DFT-PBEsol run on SrCrSi4O10 (P4/ncc) finished: E_f = -2.7 eV/atom
MACE-MPA-0 (machine-learned potential) run on Co5Ni2Si2Ge2 (P3m1) finished: E_f = -0.3 eV/atom
MS-B86bl run on Zr4PtGa (I422) (remark: doubtful: it includes the strain energy of another functional's geometry) finished: E_f = -0.7 eV/atom
HSE06+D3(BJ) run on SbS2H (R3m) finished: E_f = 0.4 eV/atom
DFT (LDA) run on BaMgNH (P63mc) (remark: doubtful: it includes the strain energy of another functional's geometry) finished: E_f = -0.8 eV/atom
DFT-r2SCAN run on Sr3Ga2O6 (R-3c) finished: E_f = -2.6 eV/atom
TM run on Sn3S5Se (P3m1) (remark: doubtful: it includes the strain energy of another functional's geometry) finished: E_f = -0.3 eV/atom
DFT-PBEsol run on Fe4Ni3Pt2 (Imm2) finished: E_f = -0.1 eV/atom
AM05 run on HfZrTiSiO8 (I-4) (remark: doubtful: it includes the strain energy of another functional's geometry) finished: E_f = -3.1 eV/atom
BLYP run on Si5Se6 (C2/m) (remark: doubtful: it includes the strain energy of another functional's geometry) finished: E_f = 0.1 eV/atom
DFT-r2SCAN run on ordered Sb2Se0.5Te2.5 (Imm2) finished: E_f = 0.0 eV/atom
DFT (LDA) run on Co2NiPt3 (P3m1) (remark: doubtful: it includes the strain energy of another functional's geometry) finished: E_f = 0.0 eV/atom